Relaxed structures from a DFT study of these cases:
- Si on Ga's site with added H near the interface of Si3N4 on the polar faces of GaN
- Si on Ga's site near the interface of Si3N4 on the polar faces of GaN

They can include metastable forms and reference structures, such as a clean host or a free molecule. Learned potentials proposed many of the starting structures, and made any amorphous part.

A periodic cell (Ga74H22N146Si51, charge +1, net moment 1 μB), relaxed in HSE06:
293
Lattice="11.4786 0 0 -0.4415 11.4701 0 -0.2932 -0.2245 23.9293" pbc="T T T"
H 7.193 10.313 0.018
N 10.153 1.236 0.44
N 0.023 6.63 0.537
N 9.179 4.408 0.682
N 6.983 1.972 0.82
N 3.831 2.718 0.837
N 0.756 3.567 0.831
N 6.123 4.987 0.761
N 2.153 8.861 0.831
N 10.524 9.638 0.782
N 4.296 11.092 0.777
N 1.675 0.437 0.86
N 3.043 5.78 0.89
N 8.291 7.36 0.92
N 5.247 8.082 0.895
N 7.398 10.406 1.002
Ga 8.73 2.504 1.238
Ga 10.121 7.839 1.331
Ga 9.212 10.977 1.294
Ga 6.514 0.277 1.445
Ga 3.366 0.906 1.446
Ga 0.392 1.685 1.352
Ga 5.679 3.18 1.402
Ga 10.945 4.877 1.407
Ga 7.836 5.563 1.447
Ga 4.742 6.264 1.41
Ga 1.768 7.035 1.362
Ga 0.827 10.186 1.377
Ga 2.572 4.083 1.461
Ga 6.983 8.617 1.548
Ga 3.901 9.343 1.488
N 0.337 1.746 3.336
N 8.78 2.51 3.264
N 10.952 4.835 3.333
N 10.084 7.844 3.302
N 9.195 10.944 3.284
N 6.509 0.201 3.4
N 3.454 0.951 3.405
N 5.632 3.266 3.367
N 2.551 4.004 3.408
N 7.856 5.55 3.372
N 4.796 6.321 3.385
N 1.672 7.097 3.354
N 3.884 9.369 3.412
N 0.794 10.126 3.357
N 6.978 8.614 3.457
Ga 6.993 2.003 3.94
Ga 10.506 9.649 3.933
Ga 1.661 0.453 3.971
Ga 10.071 1.243 3.97
Ga 3.881 2.737 4.022
Ga 0.785 3.514 3.989
Ga 9.194 4.271 3.967
Ga 6.081 5.033 4.009
Ga 3.004 5.81 3.97
Ga -0.07 6.603 4.002
Ga 8.326 7.335 3.994
Ga 5.202 8.087 4.048
Ga 2.098 8.868 4.015
Ga 7.429 10.43 3.982
Ga 4.321 11.161 4.049
N 10.069 1.227 5.944
N 6.984 1.992 5.92
N 9.193 4.276 5.925
N 2.992 5.813 5.945
N 8.309 7.344 5.946
N 10.493 9.647 5.899
N 7.42 10.416 5.943
N 1.656 0.45 5.966
N 3.873 2.743 5.979
N 0.785 3.515 5.951
N 6.087 5.035 5.956
N -0.091 6.589 5.961
N 5.188 8.102 5.989
N 2.09 8.888 5.979
N 4.314 11.162 5.997
Ga 7.857 5.547 6.543
Ga 10.068 7.877 6.536
Ga 9.181 10.915 6.535
Ga 6.53 0.217 6.578
Ga 3.417 0.965 6.614
Ga 0.356 1.738 6.608
Ga 8.737 2.495 6.567
Ga 5.648 3.245 6.579
Ga 2.553 4.03 6.591
Ga 10.955 4.791 6.577
Ga 4.755 6.301 6.589
Ga 1.69 7.093 6.59
Ga 6.966 8.627 6.551
Ga 3.858 9.379 6.611
Ga 0.757 10.15 6.588
N 6.531 0.196 8.544
N 8.747 2.478 8.527
N 5.645 3.234 8.533
N 10.966 4.82 8.533
N 7.866 5.565 8.483
N 4.76 6.29 8.54
N 1.691 7.115 8.541
N 10.081 8.012 8.519
N 6.951 8.628 8.499
N 9.244 10.83 8.522
N 3.397 0.948 8.573
N 0.364 1.734 8.587
N 2.552 4.029 8.554
N 3.821 9.37 8.557
N 0.596 10.107 8.637
Ga 9.188 4.298 9.118
Ga 6.103 5.018 9.149
Ga -0.068 6.622 9.125
Ga 8.277 7.354 9.098
Ga 5.183 8.084 9.13
Si 10.419 9.651 9.09
Ga 10.079 1.219 9.173
Ga 6.972 1.982 9.181
Ga 3.869 2.752 9.204
Ga 0.813 3.528 9.238
Ga 2.989 5.809 9.205
Ga 7.395 10.384 9.168
Ga 4.293 11.146 9.176
Ga 1.656 0.443 9.3
Ga 2.071 8.876 9.269
N 10.177 9.64 10.863
N 9.199 4.345 11.04
N -0.061 6.652 11.04
N 8.298 7.341 11.002
N 10.056 1.228 11.11
N 6.991 1.969 11.148
N 6.129 4.982 11.098
N 5.243 8.034 11.062
N 7.347 10.396 11.128
N 4.263 11.104 11.11
N 3.9 2.792 11.156
N 0.82 3.534 11.23
N 2.985 5.826 11.151
N 2.166 8.875 11.22
N 1.742 0.469 11.254
H -0.421 9.96 11.295
Ga 10.964 4.875 11.648
Ga 6.438 0.178 11.72
Ga 8.774 2.575 11.687
Ga 7.852 5.604 11.716
Ga 4.787 6.247 11.713
Ga 10.035 7.837 11.671
Ga 6.982 8.572 11.693
Ga 3.506 1.016 11.846
Ga 5.666 3.226 11.775
Ga 1.671 7.096 11.836
Ga 3.971 9.278 11.757
Ga 9.001 11.039 11.819
Ga 0.352 1.709 11.855
Ga 2.598 4.071 11.927
Ga 1.205 10.214 12.32
H 3.71 1.119 13.428
H 0.193 1.541 13.392
N 8.978 2.959 13.532
N 6.118 0.022 13.557
N 10.827 5.228 13.578
N 8.124 5.787 13.62
N 5.056 6.076 13.6
N 10.017 7.855 13.57
N 7.01 8.276 13.58
N 2.965 4.288 13.8
N 1.42 7.195 13.755
N 4.126 8.638 13.753
N 9.043 -0.013 13.898
N 5.594 3.123 13.875
H 0.018 4.57 14.007
H 6.564 3.383 14.084
Si 9.189 4.582 14.071
Si 8.432 7.433 14.136
H 4.325 9.572 14.137
N 1.84 9.87 14.135
Si 5.543 7.579 14.203
Si -0.199 6.875 14.256
Si 4.57 4.637 14.367
H 9.354 10.96 14.42
H 0.481 2.667 14.454
Si 2.481 8.312 14.547
Si 5.646 1.345 14.608
Si 6.981 11.18 14.617
Si 8.876 1.723 14.698
N 0.578 3.413 15.144
N 7.306 1.375 15.277
Si 2.199 3.918 15.277
Si 0.99 10.603 15.341
N 1.561 0.816 15.53
N 9.234 4.317 15.732
N 10.749 10.622 15.686
N 3.399 2.755 15.847
N 8.506 7.878 15.838
N 4.698 0.484 15.918
N 10.142 1.827 15.883
N 5.74 7.637 15.912
N 6.616 10.178 15.923
N -0.375 6.803 16.002
N 4.72 4.843 16.094
Si 10.644 3.455 16.165
N 2.857 8 16.221
Si -0.068 0.791 16.28
Si 3.061 1.197 16.293
H 9.065 5.095 16.354
N 1.966 5.259 16.407
Si 7.073 8.595 16.439
Si 9.827 7.592 16.898
Si 4.436 7.916 16.93
Si 5.304 10.87 16.927
Si 4.557 3.354 16.995
N 1.339 10.031 16.968
H 6.445 2.07 17.084
Si 3.461 5.405 17.213
Si 0.507 5.757 17.151
Si -0.327 10.194 17.325
N 4.29 9.572 17.531
N 11.085 4.216 17.605
Si 2.562 9.146 17.639
N 5.711 2.367 17.73
H 6.831 6.049 17.838
N 2.624 1.366 17.933
N 10.322 8.914 17.944
N -0.129 0.317 18.002
N 9.419 6.433 18.082
N 4.11 6.689 18.123
N 6.867 0.125 18.178
N 3.516 4.011 18.208
N 7.11 8.771 18.152
H 2.094 0.614 18.345
N 0.622 6.751 18.585
H 8.738 2.15 18.714
Si 7.949 5.993 18.794
Si 2.697 2.736 18.946
Si 7.388 10.364 18.883
Si 10.079 3.892 19.046
N 9.669 2.212 19.112
Si 5.918 1.279 19.16
N 8.373 4.429 19.341
Si 10.381 0.687 19.417
Si 10.585 6.515 19.372
N 2.149 8.83 19.358
N 8.996 10.674 19.499
Si 10.123 9.296 19.644
Si 6.52 8.125 19.719
Si 4.3 6.271 19.841
Si 1.621 7.257 19.947
N 4.996 -0.07 19.957
N 1.322 3.029 19.969
N 3.841 2.29 20.121
N 10.951 4.979 20.07
N 5.446 4.898 20.191
N 7.514 6.858 20.244
N 2.582 5.854 20.276
N 9.911 7.771 20.318
N 4.917 7.924 20.282
N 6.656 9.753 20.317
N 6.421 2.478 20.373
Si 7.125 4.05 20.439
N 2.157 0.316 20.504
Si 1.143 4.655 20.614
N -0.006 9.887 20.584
Si 1.74 10.059 20.583
Si 3.79 0.729 20.801
Si 4.917 3.357 20.768
Si 4.801 9.737 20.806
N 11.005 0.935 21.135
Si 1.147 1.598 21.05
H -0.362 10.704 21.095
Si 8.704 7.369 21.466
H 0.165 8.219 21.499
N 0.707 7.357 21.552
N 3.158 9.887 21.676
Si 7.279 10.09 21.915
N 8.382 0.277 22.143
N 7.369 4.306 22.177
N 0.781 4.826 22.322
N 8.213 8.738 22.322
N 4.523 3.631 22.419
N 9.552 6.022 22.357
N 5.547 10.151 22.405
H 7.574 0.826 22.45
N 4.084 0.939 22.477
Si 9.815 1.258 22.495
N 1.681 2.299 22.538
N 10.124 3.032 22.521
H 5.492 6.123 22.565
Si -0.163 6.229 22.637
Si 8.973 4.396 22.835
Si 5.788 4.725 22.936
Si 3.43 2.405 23.043
Si 0.382 3.349 23.037
Si 4.064 10.829 22.955
H 1.919 8.633 23.741
H 10.158 9.394 23.692
H 7.945 7.295 23.84
H 4.99 7.91 23.806

A periodic cell (Ga74H22N146Si51), relaxed in HSE06:
293
Lattice="11.4786 0 0 -0.4415 11.4701 0 -0.2932 -0.2245 23.9293" pbc="T T T"
H 7.238 10.292 0.025
N 10.162 1.234 0.444
N 0.032 6.632 0.537
N 9.185 4.408 0.686
N 6.996 1.967 0.819
N 3.842 2.716 0.837
N 0.763 3.57 0.835
N 6.135 4.982 0.765
N 2.169 8.858 0.837
N 10.54 9.638 0.788
N 4.306 11.089 0.775
N 1.687 0.437 0.86
N 3.058 5.779 0.887
N 8.307 7.358 0.93
N 5.27 8.079 0.904
N 7.416 10.401 1.011
Ga 8.741 2.503 1.255
Ga 10.137 7.841 1.348
Ga 9.23 10.975 1.314
Ga 0.404 1.684 1.361
Ga 5.693 3.175 1.413
Ga 10.953 4.88 1.417
Ga 4.757 6.262 1.42
Ga 1.78 7.03 1.369
Ga 0.844 10.185 1.389
Ga 6.531 0.272 1.45
Ga 3.378 0.904 1.453
Ga 2.585 4.084 1.466
Ga 7.849 5.564 1.464
Ga 3.921 9.34 1.493
Ga 7.004 8.613 1.57
N 0.355 1.748 3.341
N 8.8 2.511 3.273
N 10.968 4.843 3.341
N 10.108 7.849 3.31
N 9.218 10.943 3.294
N 6.533 0.198 3.404
N 3.478 0.95 3.405
N 5.656 3.265 3.375
N 2.573 4.001 3.408
N 7.88 5.557 3.388
N 4.82 6.317 3.39
N 1.689 7.089 3.357
N 3.915 9.366 3.412
N 0.819 10.125 3.361
N 7.009 8.611 3.474
Ga 1.684 0.454 3.984
Ga 10.091 1.24 3.992
Ga 7.015 1.999 3.96
Ga 3.903 2.734 4.033
Ga 0.803 3.519 3.995
Ga 9.214 4.271 3.989
Ga 6.108 5.032 4.028
Ga 3.026 5.806 3.979
Ga -0.056 6.612 4.03
Ga 8.363 7.34 4.034
Ga 2.127 8.861 4.016
Ga 10.531 9.649 3.96
Ga 7.455 10.43 4.006
Ga 5.232 8.084 4.06
Ga 4.344 11.16 4.06
N 7.011 1.989 5.934
N 0.807 3.53 5.946
N 9.218 4.277 5.941
N 3.026 5.805 5.945
N 10.53 9.657 5.911
N 1.684 0.454 5.96
N 10.09 1.22 5.957
N 3.903 2.74 5.985
N 6.125 5.036 5.971
N -0.076 6.609 5.986
N 8.365 7.358 5.985
N 5.229 8.095 5.993
N 2.138 8.871 5.962
N 7.45 10.415 5.958
N 4.341 11.162 6.004
Ga 6.559 0.212 6.6
Ga 3.438 0.962 6.634
Ga 0.38 1.748 6.608
Ga 8.768 2.492 6.596
Ga 5.676 3.244 6.597
Ga 2.578 4.025 6.599
Ga 10.979 4.806 6.598
Ga 7.896 5.561 6.576
Ga 4.786 6.298 6.601
Ga 1.718 7.083 6.594
Ga 7.003 8.625 6.579
Ga 3.897 9.371 6.611
Ga 0.807 10.137 6.591
Ga 9.216 10.902 6.589
Ga 10.117 7.927 6.651
N 8.775 2.479 8.548
N 5.671 3.234 8.549
N 10.985 4.845 8.548
N 7.907 5.592 8.512
N 4.792 6.283 8.547
N 1.726 7.072 8.535
N 6.986 8.618 8.521
N 6.552 0.188 8.563
N 3.413 0.944 8.59
N 0.393 1.784 8.556
N 2.585 4.018 8.556
N 10.16 8.117 8.642
N 3.885 9.353 8.552
N 0.764 10.06 8.562
N 9.236 10.819 8.558
Ga 9.213 4.297 9.133
Ga 8.366 7.401 9.132
Ga 5.229 8.074 9.142
Ga 10.132 1.191 9.209
Ga 7.003 1.975 9.191
Ga 3.889 2.734 9.216
Ga 0.831 3.544 9.229
Ga 6.142 5.022 9.157
Ga 3.02 5.789 9.202
Ga -0.057 6.664 9.151
Ga 2.135 8.832 9.212
Ga 7.436 10.376 9.18
Ga 4.308 11.139 9.179
Ga 1.627 0.422 9.302
Si 10.61 9.906 9.337
H -0.509 11.326 9.909
N 8.33 7.358 11.04
N 9.195 4.332 11.057
N 6.14 4.975 11.107
N 3.006 5.793 11.147
N -0.056 6.611 11.065
N 5.243 8.037 11.078
N 7.43 10.38 11.149
N 4.284 11.08 11.116
N 10.039 1.251 11.156
N 6.985 1.953 11.158
N 3.894 2.749 11.174
N 0.828 3.517 11.23
N 2.145 8.819 11.171
N 10.532 9.652 11.209
N 1.745 0.421 11.309
Ga 6.481 0.146 11.714
Ga 8.758 2.564 11.709
Ga 10.96 4.848 11.654
Ga 7.866 5.609 11.717
Ga 4.797 6.24 11.708
Ga 10.079 7.85 11.717
Ga 6.994 8.574 11.707
Ga 3.93 9.271 11.748
Ga 5.663 3.212 11.775
Ga 1.674 7.038 11.819
Ga 9.124 10.991 11.839
Ga 3.511 0.958 11.871
Ga 0.349 1.703 11.851
Ga 2.601 4.043 11.922
Ga 0.936 10.091 11.994
H 0.196 1.532 13.396
N 6.108 -0.022 13.544
H 3.844 1.137 13.464
N 8.932 2.951 13.558
N 10.792 5.191 13.588
N 8.084 5.771 13.632
N 5.013 6.084 13.604
N 9.992 7.814 13.62
N 6.977 8.269 13.595
N 1.395 7.12 13.739
N 4.051 8.665 13.741
N 2.946 4.266 13.8
N 9.024 -0.013 13.933
N 5.575 3.123 13.866
H -0.02 4.531 14.014
N 1.552 9.801 13.953
H 6.544 3.37 14.093
Si 9.15 4.569 14.085
Si 8.398 7.41 14.148
H 4.262 9.598 14.124
Si 5.49 7.593 14.195
Si -0.226 6.83 14.261
Si 4.551 4.631 14.358
H 0.448 2.653 14.463
Si 2.377 8.327 14.481
H 9.321 10.967 14.485
Si 5.578 1.312 14.556
Si 6.957 11.169 14.619
Si 8.829 1.709 14.712
N 0.553 3.392 15.161
N 7.246 1.362 15.27
Si 2.175 3.902 15.273
Si 0.894 10.59 15.251
N 1.522 0.796 15.505
N 10.672 10.642 15.676
N 3.364 2.732 15.847
N 9.206 4.324 15.75
N 4.651 0.45 15.898
N 10.097 1.831 15.905
N 5.69 7.639 15.905
N 8.466 7.852 15.854
N 6.587 10.166 15.927
N -0.394 6.781 16.011
N 4.699 4.821 16.088
Si 10.611 3.454 16.173
N 2.802 8.036 16.169
Si -0.101 0.8 16.277
Si 3.02 1.169 16.28
H 9.053 5.112 16.364
N 1.947 5.247 16.404
Si 7.034 8.58 16.437
Si 9.803 7.577 16.896
Si 4.374 7.922 16.9
N 1.287 10.021 16.89
Si 5.27 10.859 16.914
Si 4.53 3.33 16.981
H 6.4 2.03 17.053
Si 3.443 5.385 17.204
Si 0.49 5.745 17.152
Si -0.364 10.194 17.296
N 4.244 9.57 17.522
N 11.067 4.208 17.613
Si 2.51 9.159 17.595
N 5.682 2.339 17.713
H 6.81 6.046 17.845
N 2.588 1.349 17.925
N 10.302 8.909 17.934
N -0.144 0.31 17.999
N 9.4 6.428 18.089
N 4.061 6.691 18.099
N 6.843 0.113 18.171
N 3.499 3.995 18.203
N 7.084 8.762 18.151
H 2.041 0.61 18.337
N 0.602 6.743 18.584
H 8.74 2.14 18.681
Si 7.93 5.988 18.799
Si 2.676 2.722 18.939
Si 7.367 10.356 18.874
Si 5.901 1.272 19.148
N 9.653 2.205 19.12
Si 10.064 3.887 19.051
N 8.358 4.424 19.341
N 2.109 8.842 19.329
Si 10.367 0.681 19.418
Si 10.568 6.51 19.374
N 8.978 10.669 19.495
Si 10.108 9.294 19.634
Si 6.503 8.12 19.716
Si 4.277 6.273 19.82
Si 1.603 7.261 19.932
N 4.98 -0.073 19.952
N 1.305 3.027 19.968
N 3.82 2.286 20.12
N 10.933 4.975 20.075
N 5.428 4.899 20.177
N 7.499 6.856 20.249
N 2.564 5.857 20.267
N 9.896 7.771 20.316
N 4.896 7.921 20.266
N 6.642 9.749 20.314
N 6.399 2.477 20.359
Si 7.112 4.043 20.438
N 2.141 0.316 20.504
Si 1.128 4.655 20.611
N -0.025 9.887 20.581
Si 1.72 10.06 20.571
Si 3.776 0.725 20.8
Si 4.898 3.359 20.755
Si 4.785 9.736 20.798
N 10.993 0.933 21.137
Si 1.134 1.598 21.053
H -0.383 10.699 21.098
N 0.696 7.359 21.545
Si 8.693 7.369 21.468
H 0.15 8.218 21.494
N 3.143 9.885 21.664
Si 7.265 10.088 21.913
N 8.373 0.275 22.153
N 7.365 4.297 22.175
N 0.775 4.827 22.32
N 8.201 8.738 22.321
N 4.521 3.627 22.414
N 9.546 6.023 22.36
N 5.533 10.143 22.398
H 7.571 0.817 22.488
N 4.075 0.934 22.474
Si 9.81 1.255 22.504
N 1.677 2.3 22.538
N 10.123 3.03 22.526
H 5.49 6.112 22.565
Si -0.167 6.231 22.64
Si 8.971 4.394 22.839
Si 5.789 4.715 22.942
Si 3.43 2.402 23.044
Si 0.381 3.35 23.042
Si 4.056 10.824 22.954
H 1.933 8.631 23.747
H 10.176 9.396 23.699
H 5.021 7.908 23.816
H 7.96 7.291 23.85

A periodic cell (Ga74H22N146Si51), relaxed in HSE06:
293
Lattice="11.4786 0 0 -0.4415 11.4701 0 -0.2932 -0.2245 23.9293" pbc="T T T"
H 7.19 10.31 0.011
N 10.154 1.236 0.437
N 0.022 6.627 0.533
N 9.176 4.405 0.678
N 1.68 0.434 0.847
N 6.984 1.967 0.808
N 3.832 2.716 0.836
N 0.757 3.566 0.828
N 6.123 4.983 0.76
N 2.159 8.856 0.817
N 10.527 9.634 0.768
N 4.297 11.091 0.774
N 3.049 5.774 0.876
N 8.29 7.354 0.913
N 5.248 8.077 0.884
N 7.399 10.404 0.993
Ga 8.729 2.501 1.24
Ga 0.397 1.682 1.345
Ga 1.774 7.029 1.348
Ga 10.121 7.835 1.323
Ga 9.213 10.972 1.285
Ga 6.516 0.275 1.443
Ga 3.37 0.903 1.443
Ga 5.682 3.175 1.402
Ga 10.943 4.871 1.401
Ga 7.836 5.558 1.445
Ga 4.744 6.261 1.409
Ga 0.833 10.181 1.363
Ga 2.575 4.082 1.46
Ga 6.982 8.614 1.537
Ga 3.906 9.34 1.482
N 0.346 1.738 3.323
N 8.783 2.501 3.257
N 10.956 4.822 3.321
N 1.684 7.087 3.335
N 10.088 7.833 3.287
N 0.806 10.118 3.338
N 9.2 10.936 3.268
N 6.516 0.195 3.393
N 3.466 0.944 3.398
N 5.641 3.256 3.365
N 2.56 3.998 3.404
N 7.859 5.538 3.365
N 4.804 6.315 3.381
N 6.981 8.608 3.441
N 3.896 9.363 3.403
Ga 6.999 1.992 3.949
Ga 10.514 9.641 3.914
Ga 1.672 0.447 3.962
Ga 10.08 1.236 3.961
Ga 3.89 2.728 4.024
Ga 0.793 3.504 3.984
Ga 9.198 4.261 3.964
Ga 6.086 5.023 4.012
Ga 3.013 5.804 3.971
Ga -0.058 6.589 3.98
Ga 8.322 7.325 3.98
Ga 2.11 8.857 4.001
Ga 7.434 10.421 3.976
Ga 5.211 8.082 4.052
Ga 4.331 11.153 4.054
N 1.676 0.445 5.942
N 10.084 1.217 5.926
N 6.996 1.975 5.923
N 0.8 3.502 5.94
N 9.201 4.26 5.915
N 3.006 5.805 5.939
N -0.07 6.563 5.925
N 8.301 7.326 5.921
N 10.506 9.63 5.867
N 7.431 10.403 5.928
N 3.888 2.732 5.976
N 6.093 5.021 5.955
N 5.201 8.096 5.989
N 2.111 8.872 5.954
N 4.333 11.151 6
Ga 7.865 5.53 6.543
Ga 10.073 7.842 6.472
Ga 9.193 10.904 6.514
Ga 6.552 0.197 6.602
Ga 3.434 0.953 6.62
Ga 0.372 1.724 6.602
Ga 8.752 2.478 6.573
Ga 5.661 3.229 6.589
Ga 2.568 4.022 6.591
Ga 10.964 4.775 6.566
Ga 4.768 6.296 6.598
Ga 1.699 7.085 6.584
Ga 6.979 8.622 6.564
Ga 3.868 9.369 6.621
Ga 0.78 10.14 6.552
N 10.082 7.947 8.412
N 8.77 2.451 8.524
N 5.664 3.216 8.539
N 2.574 4.026 8.546
N 10.972 4.798 8.515
N 7.875 5.539 8.478
N 4.776 6.291 8.544
N 1.697 7.109 8.53
N 6.97 8.63 8.51
N 9.277 10.805 8.48
N 6.576 0.168 8.566
N 3.423 0.933 8.574
N 0.388 1.723 8.567
N 3.826 9.364 8.565
N 0.623 10.094 8.551
Si 10.449 9.585 8.951
Ga 9.2 4.269 9.128
Ga -0.066 6.601 9.105
Ga 8.286 7.334 9.083
Ga 10.11 1.189 9.186
Ga 6.998 1.962 9.201
Ga 3.883 2.741 9.213
Ga 0.83 3.522 9.221
Ga 6.111 5.006 9.155
Ga 2.998 5.813 9.207
Ga 5.197 8.092 9.152
Ga 7.47 10.375 9.239
Ga 4.328 11.136 9.197
Ga 1.672 0.427 9.297
Ga 2.064 8.879 9.281
N 10.34 9.464 10.667
H -0.156 9.56 10.9
N -0.066 6.619 11.019
N 8.278 7.319 10.988
N 10.123 1.224 11.104
N 9.202 4.311 11.05
N 6.122 4.982 11.1
N 2.988 5.857 11.15
N 5.224 8.079 11.082
N 4.34 11.103 11.126
N 1.766 0.495 11.239
N 7.018 1.958 11.162
N 3.911 2.79 11.16
N 0.849 3.571 11.197
N 2.039 8.948 11.24
N 7.565 10.399 11.201
Ga 10.966 4.861 11.642
Ga 10.018 7.793 11.637
Ga 8.812 2.514 11.716
Ga 7.851 5.583 11.712
Ga 4.794 6.273 11.709
Ga 7.003 8.61 11.7
Ga 6.567 0.134 11.752
Ga 3.536 0.987 11.837
Ga 0.395 1.761 11.823
Ga 5.681 3.213 11.776
Ga 1.648 7.135 11.823
Ga 3.877 9.309 11.758
Ga 2.613 4.09 11.915
Ga 9.495 10.923 11.939
Ga 0.813 10.397 12.461
H 3.748 1.127 13.429
H 0.279 1.666 13.37
N 9.991 7.834 13.547
N 6.133 0.043 13.578
N 8.97 2.949 13.564
N 10.816 5.223 13.574
N 8.104 5.777 13.619
N 5.031 6.094 13.601
N 6.987 8.268 13.582
N 2.95 4.295 13.8
N 1.397 7.201 13.75
N 4.082 8.663 13.757
N 5.575 3.145 13.866
H 0.006 4.569 14.008
N 9.016 0.06 14.072
H 6.543 3.396 14.093
Si 9.176 4.577 14.071
Si 8.407 7.428 14.127
H 4.291 9.599 14.132
Si -0.219 6.876 14.244
Si 5.51 7.601 14.195
N 1.755 9.888 14.15
Si 4.556 4.65 14.36
H 0.456 2.692 14.461
Si 2.432 8.346 14.538
Si 5.61 1.362 14.602
H 9.327 11.01 14.556
Si 6.969 11.232 14.678
Si 8.841 1.738 14.767
N 0.562 3.43 15.162
N 7.238 1.434 15.336
Si 2.183 3.93 15.275
Si 0.952 10.619 15.381
N 1.524 0.834 15.561
N 9.227 4.347 15.738
N 10.718 10.643 15.747
N 8.487 7.889 15.836
N 4.66 0.482 15.923
N 3.378 2.763 15.852
N 5.711 7.652 15.91
N 6.579 10.189 15.946
N 10.114 1.864 15.959
N -0.39 6.821 16.002
N 4.706 4.847 16.094
Si 10.632 3.484 16.181
N 2.824 8.03 16.223
Si -0.097 0.815 16.323
Si 3.036 1.205 16.301
H 9.055 5.133 16.348
N 1.954 5.274 16.409
Si 7.049 8.606 16.434
Si 9.81 7.612 16.897
Si 4.407 7.932 16.924
Si 5.271 10.877 16.933
Si 4.54 3.358 16.994
N 1.322 10.062 17.011
H 6.408 2.061 17.068
Si 0.495 5.778 17.15
Si 3.449 5.412 17.21
Si -0.341 10.217 17.369
N 11.074 4.243 17.62
Si 2.543 9.158 17.65
N 4.269 9.577 17.554
N 5.69 2.368 17.732
H 6.815 6.062 17.841
N 2.614 1.376 17.947
N -0.136 0.337 18.049
N 10.307 8.923 17.965
N 9.404 6.453 18.084
N 4.089 6.7 18.121
N 6.852 0.13 18.186
N 3.503 4.021 18.212
N 7.1 8.773 18.154
H 2.075 0.628 18.354
N 0.61 6.765 18.591
H 8.747 2.162 18.685
Si 7.936 6.006 18.793
Si 2.68 2.749 18.95
Si 7.373 10.368 18.882
N 9.65 2.227 19.144
Si 10.068 3.906 19.055
Si 5.912 1.287 19.156
N 8.36 4.443 19.339
Si 10.361 0.7 19.443
Si 10.572 6.529 19.37
N 2.135 8.836 19.374
N 8.977 10.682 19.518
Si 6.506 8.131 19.717
Si 10.106 9.304 19.661
Si 4.284 6.281 19.835
N 4.983 -0.056 19.96
N 1.298 3.037 19.97
Si 1.608 7.264 19.953
N 3.808 2.309 20.143
N 10.934 4.996 20.081
N 5.432 4.91 20.192
N 7.5 6.865 20.248
N 2.568 5.861 20.28
N 9.9 7.776 20.33
N 4.903 7.93 20.283
N 6.64 9.759 20.317
N 6.402 2.489 20.37
Si 7.112 4.059 20.435
N 2.145 0.32 20.513
Si 1.127 4.663 20.613
N -0.02 9.892 20.605
Si 1.727 10.063 20.593
Si 3.777 0.743 20.802
Si 4.902 3.369 20.767
Si 4.789 9.746 20.805
Si 1.137 1.605 21.052
H -0.372 10.713 21.11
N 10.996 0.94 21.151
Si 8.69 7.373 21.469
H 0.156 8.225 21.51
N 0.698 7.364 21.561
N 3.148 9.89 21.683
Si 7.268 10.097 21.912
N 8.372 0.284 22.149
N 7.362 4.309 22.175
N 0.772 4.831 22.322
N 8.201 8.745 22.322
N 4.519 3.638 22.423
N 9.54 6.027 22.363
N 5.539 10.157 22.404
H 7.567 0.827 22.476
N 4.078 0.944 22.479
Si 9.807 1.263 22.502
N 1.677 2.306 22.537
N 10.12 3.037 22.523
H 5.491 6.125 22.57
Si -0.174 6.232 22.636
Si 8.967 4.397 22.833
Si 5.785 4.726 22.938
Si 3.426 2.41 23.042
Si 0.378 3.353 23.035
Si 4.057 10.834 22.954
H 1.93 8.63 23.727
H 10.159 9.39 23.679
H 7.943 7.283 23.833
H 4.988 7.901 23.796
